With r²SCAN+rVV10, we obtain for a surface Zr atom (bonded to 6 O, and to N of the adsorbate; 1.0 Å below the adsorbate-free surface's top heavy atom) beside the adsorbed product of the step O-H* + Zr(NMe2)4 → O-Zr(NMe2)3* + HNMe2 on hydroxylated m-ZrO2(001) at a bridging OH coverage of 7.5 nm⁻² (adsorbate coverage of 0.93 per nm²) (remark: the product may have lower forms) a shortest Zr–O bond of 2.03 Å, a largest bond length d(Zr–O) of 2.37 Å and a Zr(surface)-N(adsorbate) bond distance of 2.52 Å.

With HSE06 on r²SCAN geometries, we obtain for an O atom (bonded to 2 In and 2 Zn; 2.77 Å from the defect) at interstitial H (charge -1; as H on metal; nearest metals Ga at 1.8 Å, In at 1.9 Å, Ga at 2.6 Å, In at 2.8 Å and Zn at 3.5 Å) in amorphous InGaZnO4 (cooled at 3 K/ps) (remark: such values missed their lab check; a learned potential made the glass; usually not the lowest form at this charge; includes a lasting rearrangement of the glass; the sign means little, as η is near 1) a ¹⁷O C_Q of 3.48 MHz.

Calculations on Se-substituted 3C-SiC (F-43m) at a doping level of 3.0×10²¹ atoms/cm³ (6.25% of C lattice positions) (neutral dopants in a periodic supercell, undoped r2SCAN lattice parameters, without SOC) with LAK on r²SCAN geometries (remark: not checked against measurements) yield a M_rms·V_cell for dopant scattering of electrons (q = 1.44 Å⁻¹, states 0.00 eV from Ec) of 170 eV Å³.

With PBEsol at r²SCAN's lattice, we obtain for a defect pair of substitutional Mg and substitutional B (Mg_C–B_C) in carbon (Fd-3m) (charge 0, Cs but nearly C3v symmetry, local vibrational mode: the highest of 2, mainly a stretch of C-B) a harmonic wavenumber of 1377 cm⁻¹.

With PBE0-D3(BJ)//ωB97X-D3(BJ), we obtain for the gas-phase reaction Al(CH3CH(CH3)O)(CH3)2 + SiF(OSiH3)3 → Al(CH3CH(CH3)O)(CH3)F + Si(CH3)(OSiH3)3 (second reactant: a molecular model of a fluoride; surface modeled: silica) (remark: not checked against measurements; a lower saddle may exist) an activation enthalpy at 298 K relative to the separated reactants on the singlet surface of 39.6 kJ/mol.

Calculations on SiH3CH3 on the Ni-terminated (100) surface of δ-Ni2Si (axes b < a < c) bearing 13.4 Si atoms per nm² (slab area 1.05 × 10⁻¹⁴ cm² per cell) with r²SCAN+rVV10//rev-vdW-DF2 (remark: the same calculation in rev-vdW-DF2 missed its lab check on clean surfaces) yield a ΔE_ads (negative for stable adsorption) of -0.38 eV.

Calculations on a Zn atom (bonded to 3 O; to 4 O without the defect; 2.55 Å from the defect) at an O vacancy holding one H (charge +1; as H on metal; the missing O was bonded to 1 Ga and 3 Zn; nearest metals Ga at 1.9 Å, Zn at 2.0 Å, Zn at 2.5 Å, Zn at 2.6 Å and Zn at 3.5 Å) in amorphous Ga-Zn mixed oxide with a molar Ga-to-Zn ratio of 1:2 with LAK on r²SCAN geometries (remark: such values missed their lab check; a learned potential made the glass) yield a ⁶⁷Zn NMR quadrupolar coupling parameter C_Q of 50.6 MHz.

With r²SCAN on HSE06 geometries, we obtain for Pt on the Mg site (Pt_Mg) in rocksalt magnesia (charge -1, spin 1/2, about D4h symmetry, nucleus: Mg with 6 O at 1.89 to 2.14 Å, 4.34 Å from the atom with the most spin, mean of 2 alike) (remark: the isotropic part lacks core polarization) a ²⁵Mg Fermi contact term a_iso of 1.48 MHz and an anisotropic ²⁵Mg hyperfine coupling constant b (A∥ = a + 2b) of 0.03 MHz.

With HSE06, we obtain for H-adatom-decorated Hf_Mo in isolated 1L 2H-MoTe2 (remark: the same atoms are lower as another defect; such values missed their lab check) a (+/0) thermodynamic transition level above the valence band edge of -0.09 eV, a (+/0) thermodynamic transition level below the conduction band edge of 1.66 eV, a (+1/0) transition level referenced to vacuum of -5.31 eV, a (0/-) thermodynamic transition level above the valence band edge of 0.62 eV, a (0/-) thermodynamic transition level below the conduction band edge of 0.95 eV and a (0/-1) transition level referenced to vacuum of -4.60 eV.

Calculations on polar o-phase Hf0.5Zr0.5O2 (Pca21, No. 29) with anion-site fractions of 1.56% N and 1.56% F (stress-free, one Hf16Zr16O62NF SQS, most favourable unconstrained ferroelectric reversal path identified in a cell of 32 f.u.) with HSE06 on r²SCAN+rVV10 geometries yield a theoretical bandgap (at the transition state) of 5.23 eV.

With r²SCAN with a full core hole, we obtain for an O atom (of a hydroxyl; neighbours Ga at 1.92 Å (which has 5 O), In at 2.18 Å (5 O); H at 0.980 Å; 0.98 Å from the defect) at interstitial H (charge +1; as a hydroxyl; nearest metals Ga at 2.5 Å, In at 2.6 Å, Zn at 2.7 Å, Ga at 2.9 Å and Ga at 3.3 Å) in a-In–Ga–Zn–O with cation ratio In:Ga:Zn = 1:3:2 (broadened by 1 eV, energy scale aligned to the experimental peak of ZnO) (remark: such values missed their lab check; a learned potential made the glass) an oxygen K-edge XAS onset (0.25 Mb cross-section threshold) of 533.63 eV, a spectral centroid Ec of the oxygen K-edge absorption in the range 528 to 548 eV of 539.40 eV, an energy of the 1st of 3 peaks in the oxygen K-edge X-ray absorption spectrum of 536.4 eV, a position of the 2nd of 3 oxygen K-edge absorption peaks of 539.3 eV and a photon energy at the 3rd of 3 O K-edge absorption maxima of 543.1 eV.

Calculations on the etch step (*Ge)3Ge(CH3) + H2O(g) → (*Ge)2Ge(CH3)(OH) + *GeH (H2O breaking the Ge-Ge back bond) on H-terminated Ge(111) (one H per surface Ge atom) (simulation box with 1.25 nm² in-plane area) with rev-vdW-DF2//r²SCAN+rVV10 (remark: r2SCAN+rVV10 missed its lab check on barriers) yield an E_act (adsorbed reactants → TS) of 2.05 eV, an E(TS) − E(separated reactants) of 1.94 eV, a reverse barrier of 0.95 eV and an overall barrier height (largest energy of any state relative to any preceding state) of 2.05 eV.